Computed values

1. TaNiRuPd [Pmmm, orthorhombic]: r²SCAN CIE 1976 lightness 84, CIELAB a* 0.00, CIE b* 1, CIE 1976 a,b chroma 1
2. La3Au2Al4 [C2/m]: r²SCAN CIE 1976 lightness 79, CIELAB a* 0.00, CIE b* 4, CIE 1976 a,b chroma 4
3. SrCaPdSi₃ [Fmmm, orthorhombic]: r²SCAN CIE 1976 lightness 69, CIELAB a* 1, CIE b* 4, CIE 1976 a,b chroma 4
4. Fe₂TaIn [Fm3̄m, cubic]: r²SCAN CIE 1976 lightness 74, CIELAB a* 5, CIE b* -1, CIE 1976 a,b chroma 6